DFT results

formula	symmetry	system	method	remark	lowest optical-branch frequency at the BZ center (negative for an imaginary mode) [cm⁻¹]
zinc platinum oxide ZnPtO3	Cmmm	-	MACE-MPA-0 (machine-learned potential)	-	89.87
gadolinium platinum germanide GdPt3Ge	P4mm	-	DFT-PBEsol	-	64.49
Ba3MoO6	C2/m	-	PET-MAD-S 1.6 (machine-learned potential)	-	65.68
Nb4Fe5Ge	P4/mmm	-	MACE-MPA-0 (machine-learned potential)	-	62.71
BaAl4 intermetallic	I4/mmm	+1.5% biaxial strain parallel to (001)	PET-OMAD-S (machine-learned potential)	-	59.42
Cr2Co3Sn2 intermetallic	R3m	-	PET-OMat-S (machine-learned potential)	-	90.17
VCuSn2 intermetallic	P4/mmm	-	PET-OMat-S (machine-learned potential)	not the ground state	-46.93
BAl3Sb2As2	Cmm2	-	PET-OMat-S (machine-learned potential)	-	76.94
KHCl2	R-3m	-	AM05	-	76.05
Fe3Pt4Ga	Pmmm	-	PET-OMat-S (machine-learned potential)	-	58.91
ZrGeO4	P21/c	-	rigid-ion Morse (force field)	-	166.1
Co2Pd3Ni4 intermetallic	C2/m	-	EAM (force field)	-	123.3
Ta15Ru intermetallic	Pm-3m	-	PET-OMAD-S (machine-learned potential)	-	78.61
C6F4S4	P21/c	-	HSE06+D3(BJ)	-	34.02
COTe	R3m	at a pressure of 0.5 GPa	HSE06+D3	-	81.55
V3W5	Im-3m	-	MACE-MPA-0 (machine-learned potential)	-	141.3
MnFe2Ga3 intermetallic	Cmmm	-	PET-OMat-S (machine-learned potential)	-	142.1
niobium silver silicide NbAgSi2	P4/nmm	-	PET-OMat-S (machine-learned potential)	-	-39.03
NbAg7 intermetallic	Fm-3m	-	HISS	-	48.35
C6H6Se4	P21	-	rVV10	-	28.34
HgZn5S4Te2	R3	-	PET-OMat-S (machine-learned potential)	-	38.16
Rh2Cu7	P-31m	-	DFT-PBEsol	-	98.17
Zr4C2TeSe	P-6m2	-	SevenNet-l3i5 (machine-learned potential)	-	65.06
Li2CdGeS4	I-42m	-	DFT-PBEsol	-	77.20
lithium gold antimonide Li4Au3Sb	I4/mmm	-	DFT (r2SCAN)	-	48.96
Cu2AlGaSSe3	P1	-	DFT-PBEsol	-	63.98
Nb4Ag	I4/m	-	DFT-PBEsol	-	118.2
Mg2CdAs2O8	P-1	-	PET-OMat-S (machine-learned potential)	-	-44.16
Al5P2BiSb2	R3m	-	SevenNet-0 (machine-learned potential)	-	33.72
rubidium lithium mercury telluride RbLiHgTe2	I-4m2	-	AM05	-	44.48
SrCaPd2Al6	Amm2	-	PET-OMat-S (machine-learned potential)	-	76.58
WCr10 intermetallic	C2/m	-	DFT-PBEsol	-	106.3